Simulation summary

With LAK on r²SCAN geometries, we obtain for a Ga atom (bonded to 4 O; 3.55 Å from the defect) at an O vacancy holding one H (charge +1; as H on metal; the missing O was bonded to 2 In, 1 Ga and 1 Zn; nearest metals In at 2.0 Å, Zn at 2.1 Å, Ga at 2.2 Å, In at 2.8 Å and Zn at 3.2 Å) in amorphous InGaZnO4 (remark: such values missed their lab check; a learned potential made the glass; the sign means little, as η is near 1) a ⁷¹Ga C_Q of 24.9 MHz.